Computed values

Calculations on Be<sub>2</sub>CdTe<sub>5</sub>Zn<sub>2</sub> [I-4m2] with r²SCAN+D4 yield a static dielectric constant of 10.

Calculations on Cs2AgRhF6 [Fm-3m] (on the lattice of Cs2KRhF6) with DFT (r2SCAN) yield a static dielectric constant of 9.

With DFT (r2SCAN), we obtain for Ca<sub>6</sub>S<sub>3</sub>SeTe<sub>2</sub> [C2] a static dielectric constant of 13.

Calculations on lithium tetraselenophosphate [I-42m] with DFT (r2SCAN) yield a static dielectric constant of 7.